Simulation summary

Within DFT (PBEsol), ordered Sn0.75Ge0.25Te0.75Se0.25 (R3m) (remark: doubtful) is found to have a formation energy referenced to the R3m phases of Sn3GeTe4 and Sn3GeSe4 of 7.737 meV/atom.